Formula & Space group & Case & Theory & Result \\
\hline
hexagonal AgSrSi & P63/mmc & neutral Ag monovacancy, 24-atom simulation cell & rev-vdW-DF2 & density of states within about 0.4 eV of the Fermi level 0.742 states/eV per atom \\
tetragonal AlW6Ta & P4/mmm & - & hybrid DFT (HSE06) & density of states within about 0.4 eV of the Fermi level 0.551 states/eV per atom \\
eta-Fe5Si3 & - & substitutional vanadium impurity at the Fe site (8-fold site), 1/20 substitution & EV93 & density of states within about 0.4 eV of the Fermi level 0.829 states/eV per atom; spin polarisation near the Fermi level -45.88 %; net spin moment of the cell 32.58 μB; largest spin moment on one atom 2.091 μB \\
orthorhombic ZnRu2La5 & Fmmm & - & optB86b-vdW & density of states within about 0.4 eV of the Fermi level 0.973 states/eV per atom \\